First-principles data

1. GaAl2Sb3 [P6_3mc]: r2SCANh calculated band gap 1.2 eV
2. PdGeS [Pca21], +1.5% biaxial strain in the (010) plane: HSE06 calculated band gap 0.4 eV
3. GeCl3 [R-3], external pressure of 3 GPa: HSE06+D3 calculated band gap 5.0 eV
4. Ag2BiSbS2Cl4 [Amm2]: LDA calculated band gap 0.8 eV
5. Mo3Co4Sn2 [P-3m1]: HISS calculated band gap 0.0 eV
6. Ni3CdAl2 [P4/mmm]: LDA calculated band gap 0.0 eV
7. LaLu2Co2B2O3 [I4/mmm], fixed LaY2Co2B2O3 cell: PBEsol calculated band gap 0.0 eV
8. Ba2InSbP [P2_1/m], external pressure of 2 GPa: HSE03 calculated band gap 0.0 eV